Al3 As1 B2 P4 in Cm, Si-for-Al substitution (next to 1 As and 3 P), 1 out of 21
functional: HSE
remark: doubtful: the cell isn't fully relaxed
substitution energy: 1.8 eV

Al3 P2 Sb1 (100) in Imm2, film thickness 12.1 Å
functional: PET-OMat-S (machine-learned potential)
surface energy: 0.7 J/m2